Simulation summary

When RnF₄ (P2₁/c) is calculated with r2SCAN+rVV10 shifted to the HSE06 gap, the onset of direct absorption at 1 per μm is 4.64 eV, the computed onset above band gap is 0.24 eV, the onset of direct absorption at 10 per μm is 6.34 eV, the direct absorption at 589 nm is 0.00 per μm and the efficiency of an ideal solar cell 0.5 μm thick by direct absorption is 0.0 %.